{"compound": "PtPd3Mn4", "space_group": "I4/mmm", "system": "under uniaxial strain of -1.2% in the [100] direction", "method": "DFT (r2SCAN)", "atomic volume [A^3/atom]": 14.8}
{"compound": "Tl2PbI2Cl2", "space_group": "Cm", "method": "DFT (PBEsol)", "atomic volume [A^3/atom]": 38.1}